We ran r2SCAN+U on CoMn2SiO4 (Cm) and found that its 3d orbital population per Co atom (occupied states) is 7.9, its barycentre of the filled part of the Co 3d band referenced to the valence band edge Ev is -1.29 eV, its 3d orbital population per Mn atom (occupied states) is 5.3, its barycentre of the filled part of the Mn 3d band referenced to the valence band edge Ev is -3.77 eV, its 3p orbital population per Si atom (occupied states) is 0.9 and its barycentre of the filled part of the Si 3p band referenced to the valence band edge Ev is -7.26 eV.

When orthorhombic Ca2AuGeSi2 (Fmmm) is calculated with DFT-r2SCAN, the 5d orbital population per Au atom (occupied states) is 9.7, the mean energy of the filled gold 5d states measured from the Fermi level is -5.65 eV, the 4s orbital population per Ge atom (occupied states) is 1.4, the mean energy of the filled germanium 4s states measured from the Fermi level is -9.33 eV, the 4p orbital population per Ge atom (occupied states) is 3.5 and the mean energy of the filled germanium 4p states measured from the Fermi level is -3.26 eV.

When LaMg6In4 (P-6m2) is calculated with DFT-r2SCAN, the 5p orbital population per In atom (occupied states) is 3.3 and the mean energy of the filled indium 5p states measured from the Fermi level is -2.33 eV.

We ran r2SCAN+rVV10 on HgIn2PaI6 (R3) and found that its 5f orbital population per Pa atom (occupied states) is 1.8, its barycentre of the filled part of the Pa 5f band referenced to the valence band edge Ev is -0.87 eV, its 5p orbital population per I atom (occupied states) is 5.2 and its barycentre of the filled part of the I 5p band referenced to the valence band edge Ev is -2.70 eV.

When tetragonal AgCuAl2S4 (I-42m) is calculated with DFT-r2SCAN, the 4d orbital population per Ag atom (occupied states) is 9.8, the barycentre of the filled part of the Ag 4d band referenced to the valence band edge Ev is -3.51 eV, the 3d orbital population per Cu atom (occupied states) is 9.8, the barycentre of the filled part of the Cu 3d band referenced to the valence band edge Ev is -1.39 eV, the 3p orbital population per Al atom (occupied states) is 1.6 and the 3p orbital population per S atom (occupied states) is 4.9.

We ran DFT-r2SCAN on tetragonal Hf4GaP (P4/mcc) and found that its 5d orbital population per Hf atom (occupied states) is 3.1, its mean energy of the filled hafnium 5d states measured from the Fermi level is -1.69 eV, its 4s orbital population per Ga atom (occupied states) is 1.0, its mean energy of the filled gallium 4s states measured from the Fermi level is -6.79 eV, its 4p orbital population per Ga atom (occupied states) is 2.5 and its mean energy of the filled gallium 4p states measured from the Fermi level is -2.59 eV.

We ran DFT-r2SCAN on rhombohedral SrNiGe2 (R-3m) and found that its 3d orbital population per Ni atom (occupied states) is 8.9, its mean energy of the filled nickel 3d states measured from the Fermi level is -1.96 eV, its 4s orbital population per Ge atom (occupied states) is 1.5, its mean energy of the filled germanium 4s states measured from the Fermi level is -8.60 eV, its 4p orbital population per Ge atom (occupied states) is 3.1 and its mean energy of the filled germanium 4p states measured from the Fermi level is -3.07 eV.

We ran r2SCAN+U on hexagonal Pu3Br3F5 (P-62m) and found that its 2p orbital population per F atom (occupied states) is 5.5 and its mean energy of the filled fluorine 2p states measured from the Fermi level is -7.53 eV.

When triclinic C15H12N6O3Zn (P-1) is calculated with r2SCAN+rVV10, the 2p orbital population per N atom (occupied states) is 3.6, the barycentre of the filled part of the N 2p band referenced to the valence band edge Ev is -4.56 eV, the 1s orbital population per H atom (occupied states) is 0.5 and the barycentre of the filled part of the H 1s band referenced to the valence band edge Ev is -5.52 eV.

When orthorhombic Y3Ga3Ge2 (Cmcm) is calculated with DFT-r2SCAN, the 4s orbital population per Ge atom (occupied states) is 1.2, the mean energy of the filled germanium 4s states measured from the Fermi level is -9.45 eV, the 4p orbital population per Ge atom (occupied states) is 3.0 and the mean energy of the filled germanium 4p states measured from the Fermi level is -3.44 eV.

When monoclinic LaVO3 is calculated with r2SCAN+U, the 2p orbital population per O atom (occupied states) is 4.9 and the barycentre of the filled part of the O 2p band referenced to the valence band edge Ev is -4.26 eV.

When tetragonal Ti4SiBi2 (I4/mcm) is calculated with DFT-r2SCAN, the 3d orbital population per Ti atom (occupied states) is 3.0, the mean energy of the filled titanium 3d states measured from the Fermi level is -1.46 eV, the 3p orbital population per Si atom (occupied states) is 3.1, the mean energy of the filled silicon 3p states measured from the Fermi level is -3.74 eV, the 6s orbital population per Bi atom (occupied states) is 1.7 and the mean energy of the filled bismuth 6s states measured from the Fermi level is -11.28 eV.

When monoclinic Ba2Hg3Pd7O14 (C2/m) is calculated with DFT-r2SCAN, the 5p orbital population per Ba atom (occupied states) is 5.9, the mean energy of the filled barium 5p states measured from the Fermi level is -12.01 eV, the 5d orbital population per Hg atom (occupied states) is 9.8, the mean energy of the filled mercury 5d states measured from the Fermi level is -7.11 eV, the 4d orbital population per Pd atom (occupied states) is 8.3 and the mean energy of the filled palladium 4d states measured from the Fermi level is -3.79 eV.

When rhombohedral MnTiF6·6H2O (R-3) is calculated with r2SCAN+U+rVV10, the 1s orbital population per H atom (occupied states) is 0.3, the barycentre of the filled part of the H 1s band referenced to the valence band edge Ev is -8.35 eV, the 2p orbital population per F atom (occupied states) is 5.6 and the barycentre of the filled part of the F 2p band referenced to the valence band edge Ev is -4.85 eV.

We ran r2SCAN+U on trigonal Sr3CuFe2O9 (P-3m1) and found that its 3d orbital population per Cu atom (occupied states) is 9.0, its mean energy of the filled copper 3d states measured from the Fermi level is -3.98 eV, its 3d orbital population per Fe atom (occupied states) is 5.6, its mean energy of the filled iron 3d states measured from the Fermi level is -5.40 eV, its 2p orbital population per O atom (occupied states) is 5.1 and its mean energy of the filled oxygen 2p states measured from the Fermi level is -2.20 eV.

We ran r2SCAN+U on triclinic La4Mn3TiO12 (P-1) and found that its 5d orbital population per La atom (occupied states) is 1.1, its barycentre of the filled part of the La 5d band referenced to the valence band edge Ev is -4.37 eV, its 4f orbital population per La atom (occupied states) is 0.2, its barycentre of the filled part of the La 4f band referenced to the valence band edge Ev is -3.40 eV, its 3d orbital population per Mn atom (occupied states) is 5.0 and its barycentre of the filled part of the Mn 3d band referenced to the valence band edge Ev is -3.85 eV.